First-principles data

| Compound | Space group | System | Functional | Remark | Result |
|---|---|---|---|---|---|
| α-Al2O3 (0001) (hydroxylated, bridging OH: 15.3 nm⁻²) | - | C atom (in C13H17HfO; bonded to H and 2 C; one of 3 alike) of the adsorbed product of the step O-H* + Hf(MeCp)2Me(OMe) → O-Hf(MeCp)2(OMe)* + CH4, adsorbed at a surface density of 0.73 × 10¹⁴ per cm² | PBEsol ΔSCF on r2SCAN+rVV10 geometries | its lab check passed, but had no case like this; the product may have lower forms | core-level C 1s binding energy (from the vacuum level of the adsorbate-free surface, calibrated to one measured line) 287.21 eV |
| CHCHCHCHCHCHCHCH adsorbate on Cu(111) | - | - | rev-vdW-DF2 | - | shortest bond from adsorbate C to surface Cu 1.99 Å; longest C-C bond length within the adsorbate 1.45 Å |
| reaction Ru(EtCp)(dmpd)* → Ru(cyclo[C(CHCH3)CHCHCHCH])(dmpd)* + H* on Ru(0001) precovered with 3.8 NH per nm² | - | 1.59 nm² cell, dmpd: 2,4-dimethylpentadienyl | RPBE//rev-vdW-DF2 | the reactant is unbound in this method, so this means little | activation barrier from the adsorbed reactant 0.91 eV |
| insertion reaction MoO2Br2 + SiF2 → MoO2(SiBrF2)Br in the gas phase | - | - | transition-state theory with Eckart tunneling on PBE0-D3(BJ)//ωB97X-D3(BJ) | the same calculation in ωB97M-V missed its lab check on rates; a lower saddle may exist; part of the path wasn't followed, so the barrier may be higher; may be far slower at low pressure | log10 of the rate constant in cm³ molecule⁻¹ s⁻¹ (100 °C, high-pressure limit) -14.3; log10 of the rate constant in cm³ molecule⁻¹ s⁻¹ (200 °C, high-pressure limit) -14.3; log10 of the rate constant in cm³ molecule⁻¹ s⁻¹ (300 °C, high-pressure limit) -14.3; log10 of the rate constant in cm³ molecule⁻¹ s⁻¹ (400 °C, high-pressure limit) -14.3 |
| reaction GeCl3(NC4H8)(g) → GeCl2(NC4H8)(g) + Cl(g) | - | ligand: pyrrolidino | PBE0-D3(BJ)//ωB97X-D3(BJ) | not checked against measurements | bond dissociation energy at 0 K 3.72 eV |
| (0001)-oriented β-Si3N4 covered by NH2 and NH species at respective areal densities of 6.0 and 6.0 per nm² | - | etch step (*N)2(*NH)Si(SH) + H2O(g) → (*N)2(*NH)Si(OH) + H2S(g) (H2O replacing SH), supercell cross-section 1.50 nm² | r2SCAN+rVV10 | so low a frequency is only rough | lower bound on the transition state's imaginary frequency 171 cm-1 |
| first intermediate in the aqueous cleavage of the Si-O bond of SiF-O at a corner of the cage Si4O6, whose other corners bear H (a cluster model of SiO2) by H3PO4 | - | 3 further explicit waters, etchant at 1 mol/L, associative path; at this point: adduct | B3LYP-D4/C-PCM | - | Si-O distance (bond to the leaving group) 1.810 Å |
| amorphous In-Ga-Zn-O (In:Ga:Zn = 2:1:1) | - | O atom (bonded to 2 In, 1 Ga and 1 Zn; 3.89 Å from the defect) at interstitial H (charge -1; as H on metal; nearest metals In at 1.8 Å, Zn at 2.0 Å, In at 2.8 Å, In at 2.9 Å and Ga at 2.9 Å) | HSE06 on r2SCAN geometries | such values missed their lab check; a learned potential made the glass; usually not the lowest form at this charge | quadrupole coupling C_Q of ¹⁷O 2.79 MHz |
| Al1 Ru1 | Pm-3m | nitrogen interstitial defect (N_i), P_N2 = 1 bar, solid solution only, compounds not considered | r2SCAN | not checked against measurements | log10 of the solubility in N atoms per host atom (100 °C) -10.5; log10 of the solubility in N atoms per host atom (400 °C) -7.8; log10 of the solubility in N atoms per host atom (800 °C) -6.5 |
| polar orthorhombic (Pca21) HfO2 with In on 3.12% of the cation sites and Ta on 3.12% of the cation sites | - | stress-free, one quasi-random Hf30InTaO64 cell, uniform polarization reversal with the polar and spacer layers swapping roles | LDA | the same calculation in r2SCAN+rVV10 missed its lab check; real films switch at far lower fields | intrinsic coercive field from the path's steepest slope (forward) 20.2 MV/cm; intrinsic coercive field from the path's steepest slope (backward) 20.1 MV/cm |
| amorphous In-Ga oxide (In:Ga = 1:1) | - | O atom (bonded to 3 Ga; 3.05 Å from the defect) at interstitial H (charge -1; as a hydroxyl; nearest metals Ga at 2.5 Å, Ga at 2.5 Å, Ga at 2.5 Å, In at 2.5 Å and Ga at 3.1 Å) | HSE06 on r2SCAN geometries | such values missed their lab check; a learned potential made the glass; metals trap two of the electrons, and in HSE06 such forms are almost never as stable as charge +1; includes a lasting rearrangement of the glass | quadrupole coupling C_Q of ¹⁷O 2.44 MHz |
| two-atom system of uncharged Ca and Zr in free space | - | classical trajectories on the repulsive branch of the lowest potential curve found, at the stated c.m. energy | scalar-relativistic ωB97M-V | not checked against measurements | momentum-transfer cross section (at 100 eV) 4.19 Å²; momentum-transfer cross section (at 300 eV) 2.52 Å²; momentum-transfer cross section (at 1000 eV) 1.29 Å²; momentum-transfer cross section (at 3000 eV) 0.621 Å² |